Calculated properties

GGA-PBEsol gives the Sr-Cd compound Sr4Cd [Pm-3m] an electrical resistivity at 300 K of 94 μΩ cm.

Experimentally, Au0.5Pt0.5 (alloy) has a resistivity of 43.5 μΩ cm (quenched single-phase solid solution, approximate maximum near 50% Au). r²SCAN gives the Pt-Au compound PtAu [P4/mmm] (superlattice with a 1 + 1 repeat) an electrical resistivity at 300 K of 5 μΩ cm.

r²SCAN predicts that the Zr-Ti-Ru compound ZrTiRu [I4mm] has an electrical resistivity at 300 K of 34 μΩ cm.

GGA-PBEsol gives the Ca-Cu-Ag compound Ca3CuAg2 [P4/mmm] an electrical resistivity at 300 K of 12 μΩ cm.